First-principles data

S1 Se5 Sn2 Zr1, two-dimensional crystal / HSE03 / conduction band minimum below the vacuum level 5.5 eV
O1 Zn1, (110) slab, about 9 Å thick, with Mg for the outermost Zn / HSEsol / conduction band minimum below the vacuum level 3.1 eV
h-GaTe, two-dimensional crystal, 3 layers / PBEsol+D3 / conduction band minimum below the vacuum level 4.2 eV
rocksalt NaH, (001) face, 21.6 Å film / r2SCAN / conduction band minimum below the vacuum level 0.6 eV
wurtzite InN (P63mc), (10-10) surface, 9.2 Å film / PBE / conduction band minimum below the vacuum level 4.8 eV; vs measured: InN (P63mc): electron affinity = 5.8 eV (approximate value)
ordered CuIn0.5Al0.5O2 (P-3m1, trigonal), (10-10) face, 13.3 Å film / PBEsol / conduction band minimum below the vacuum level 4.5 eV
Ge1 N4 Si2 (P21/m, monoclinic), (010) face, 7.4 Å film / HSE06@PBE / conduction band minimum below the vacuum level 4.5 eV
Ba1 Cl1 P1 Sn1 (R3m, rhombohedral), two-dimensional crystal, 1 layer / optB88-vdW (remark: doubtful) / conduction band minimum below the vacuum level 3.7 eV